{"formula": "initially adsorbate-free p(2×2) asymmetric-dimer Si(100) slab with Cl added at an areal density of 10.2 nm⁻²", "case": "one impact of a neutral 15 eV Ar atom, normal incidence, aimed at a point 0.1 Å from the middle of the widest gap between the top atoms, trajectory passing 0.29 Å from Cl 1.1 Å below the top and 0.60 Å from Si 3.0 Å below the top, slab at 0 K, depth measured down from the host's highest atom, negative above it", "xc": "r2SCAN molecular dynamics", "remark": "one trajectory, not a mean", "kinetic energy of the projectile (at 89.6 fs) [eV]": 0.54, "kinetic energy of the projectile (at 128.6 fs) [eV]": 0.49, "kinetic energy of the projectile (at 206.6 fs) [eV]": 0.51, "kinetic energy of the projectile (at 284.6 fs) [eV]": 0.50, "kinetic energy of the projectile (at 323.6 fs) [eV]": 0.49, "kinetic energy of the projectile (at 407.6 fs) [eV]": 0.48}
{"formula": "a-SiO2 bearing 4.1 Si–CH3 groups per nm²", "case": "one impact of a neutral 25 eV Ar atom, perpendicular incidence, path 1.54 Å from one O lying 3.2 Å below the top and 1.40 Å from a second O lying 5.8 Å below the top, slab temperature 0 K, depths referenced to the highest host atom, positive downward", "xc": "r2SCAN molecular dynamics", "remark": "the total energy wasn't well conserved; one trajectory, not a mean; a learned potential made the glass", "kinetic energy of the projectile (at 465.2 fs) [eV]": 1.97}
{"formula": "initially bare TiN(100), after 5.6 exchanges per nm² of N for O", "case": "one impact of a neutral 25 eV Ar atom, perpendicular impact aimed 0.1 Å from the highest Ti atom, trajectory 0.10 Å from an Ti lying 0.2 Å below the top and 1.94 Å from an N at the top, slab temperature 0 K, depth increasing into the slab from zero at the host's highest atom, negative above it", "xc": "r2SCAN molecular dynamics", "remark": "one trajectory, not a mean", "kinetic energy of the projectile (at 1.2 fs) [eV]": 25.03, "kinetic energy of the projectile (at 7.1 fs) [eV]": 25.02, "kinetic energy of the projectile (at 13 fs) [eV]": 24.99, "kinetic energy of the projectile (at 18.9 fs) [eV]": 24.31, "kinetic energy of the projectile (at 24.9 fs) [eV]": 17.16, "kinetic energy of the projectile (at 28.7 fs) [eV]": 5.54}
{"formula": "bare W(100)", "case": "one impact of a neutral 8 eV He atom, incident along the normal, on a line that passes 1.29 Å from W at the top and 1.64 Å from W at the top, slab at 0 K, depths below the host's highest atom, negative above it", "xc": "r2SCAN molecular dynamics", "remark": "one trajectory, not a mean", "kinetic energy of the projectile (at 0.7 fs) [eV]": 7.95, "kinetic energy of the projectile (at 4 fs) [eV]": 7.81, "kinetic energy of the projectile (at 7.4 fs) [eV]": 7.45, "kinetic energy of the projectile (at 10.9 fs) [eV]": 6.51, "kinetic energy of the projectile (at 14.9 fs) [eV]": 3.46, "kinetic energy of the projectile (at 20.6 fs) [eV]": 2.19}